At the LAK on r²SCAN geometries level, a metal with a share of the trapped electrons at interstitial H (charge -1; with two electrons trapped on metals) in a-InGaZnO$_{4}$ cooled at a rate of 270 × 10¹² K/s (remark: such values missed their lab check; a learned potential made the glass; some sites include a lasting rearrangement of the glass; most sites are probably less stable than at charge +1) shows a ⁷¹Ga nuclear quadrupole coupling constant C_Q (mean absolute value, 8 sites with Ga in that position) of 19.8 MHz, an absolute ⁷¹Ga C_Q (lowest of 8 sites where that metal is Ga) of 9.2 MHz, a largest magnitude of the ⁷¹Ga quadrupole coupling constant C_Q over 8 sites where the metal is Ga of 37.7 MHz and a site-to-site variation (1σ) in the magnitude of the ⁷¹Ga nuclear quadrupole coupling constant C_Q among 8 gallium sites of 10.5 MHz. At the r2SCAN meta-GGA level, a metal with a share of the trapped electrons at an O vacancy (charge 0) in amorphous In-Ga-Zn oxide (In:Ga:Zn = 5:1:3) (remark: such values missed their lab check; a learned potential made the glass) shows a ⁷¹Ga nuclear quadrupole coupling constant C_Q (mean absolute value, 4 sites with Ga in that position) of 17.7 MHz, an absolute ⁷¹Ga C_Q (lowest of 4 sites where that metal is Ga) of 12.3 MHz, a largest magnitude of the ⁷¹Ga quadrupole coupling constant C_Q over 4 sites where the metal is Ga of 26.4 MHz and a site-to-site variation (1σ) in the magnitude of the ⁷¹Ga nuclear quadrupole coupling constant C_Q among 4 gallium sites of 6.3 MHz. According to r2SCAN meta-GGA, the nearest metal to an H on metal at an O vacancy holding one H (charge -1; with two electrons trapped on metals) in amorphous In-Ga-Zn oxide (In:Ga:Zn = 1:3:2) (remark: such values missed their lab check; a learned potential made the glass; some sites may ionize in a larger cell; some sites include a lasting rearrangement of the glass; most sites are probably less stable than at charge +1) has a ⁷¹Ga nuclear quadrupole coupling constant C_Q (mean absolute value, 10 sites with Ga in that position) of 20.5 MHz, an absolute ⁷¹Ga C_Q (lowest of 10 sites where that metal is Ga) of 8.9 MHz, a largest magnitude of the ⁷¹Ga quadrupole coupling constant C_Q over 10 sites where the metal is Ga of 29.7 MHz, a site-to-site variation (1σ) in the magnitude of the ⁷¹Ga nuclear quadrupole coupling constant C_Q among 10 gallium sites of 7.4 MHz, a size of the quadrupole coupling C_Q of ⁷¹Ga (mean over the 7 sites where it's bonded to 3 O and 1 H) of 23.4 MHz and a size of the quadrupole coupling C_Q of ⁷¹Ga (mean over the 3 sites where it's bonded to 4 O and 1 H) of 13.8 MHz. At the LAK on r²SCAN geometries level, the nearest metal to an H on metal at an O vacancy holding one H (charge +1) in amorphous indium-gallium oxide (3:1 In:Ga) (remark: such values missed their lab check; a learned potential made the glass) shows a ⁷¹Ga nuclear quadrupole coupling constant C_Q (mean absolute value, 7 sites with Ga in that position) of 15.0 MHz, an absolute ⁷¹Ga C_Q (lowest of 7 sites where that metal is Ga) of 7.7 MHz, a largest magnitude of the ⁷¹Ga quadrupole coupling constant C_Q over 7 sites where the metal is Ga of 21.7 MHz and a site-to-site variation (1σ) in the magnitude of the ⁷¹Ga nuclear quadrupole coupling constant C_Q among 7 gallium sites of 5.1 MHz. At the r2SCAN meta-GGA level, a metal with a share of the trapped electrons at an O vacancy holding one H (charge -1; with two electrons trapped on metals) in a-InGaZnO (In:Ga:Zn = 4:1:1) (remark: such values missed their lab check; a learned potential made the glass; some sites may ionize in a larger cell; some sites aren't minima in HSE06; some sites include a lasting rearrangement of the glass; most sites are probably less stable than at charge +1) shows a ⁷¹Ga nuclear quadrupole coupling constant C_Q (mean absolute value, 4 sites with Ga in that position) of 16.4 MHz, an absolute ⁷¹Ga C_Q (lowest of 4 sites where that metal is Ga) of 8.9 MHz, a largest magnitude of the ⁷¹Ga quadrupole coupling constant C_Q over 4 sites where the metal is Ga of 27.6 MHz and a site-to-site variation (1σ) in the magnitude of the ⁷¹Ga nuclear quadrupole coupling constant C_Q among 4 gallium sites of 8.9 MHz. According to r2SCAN meta-GGA, the nearest metal to an H on metal at an O vacancy holding two H (charge 0) in amorphous gallium-zinc oxide (2:1 Ga:Zn) (remark: such values missed their lab check; a learned potential made the glass) has a ⁷¹Ga nuclear quadrupole coupling constant C_Q (mean absolute value, 4 sites with Ga in that position) of 20.4 MHz, an absolute ⁷¹Ga C_Q (lowest of 4 sites where that metal is Ga) of 14.9 MHz, a largest magnitude of the ⁷¹Ga quadrupole coupling constant C_Q over 4 sites where the metal is Ga of 26.3 MHz and a site-to-site variation (1σ) in the magnitude of the ⁷¹Ga nuclear quadrupole coupling constant C_Q among 4 gallium sites of 4.9 MHz. At the r2SCAN meta-GGA level, the nearest metal to an H on metal at an O vacancy holding two H (charge 0) in a-InGaZnO (In:Ga:Zn = 2:1:1) (remark: such values missed their lab check; a learned potential made the glass; some sites include a lasting rearrangement of the glass) shows a ⁷¹Ga nuclear quadrupole coupling constant C_Q (mean absolute value, 4 sites with Ga in that position) of 24.0 MHz, an absolute ⁷¹Ga C_Q (lowest of 4 sites where that metal is Ga) of 20.7 MHz, a largest magnitude of the ⁷¹Ga quadrupole coupling constant C_Q over 4 sites where the metal is Ga of 32.1 MHz and a site-to-site variation (1σ) in the magnitude of the ⁷¹Ga nuclear quadrupole coupling constant C_Q among 4 gallium sites of 5.4 MHz.